clean m-ZrO2(-111), surface O atom (bonded to 2 Zr, and to Ta of the adsorbate; 0.1 Å above the adsorbate-free surface's top heavy atom) beside intact adsorbed TaCl5, 0.75 nm⁻² coverage; r²SCAN+rVV10; O-Zr bond length (min): 2.15 Å; maximum O–Zr bond length: 2.28 Å; surface–adsorbate O–Ta bond length: 1.88 Å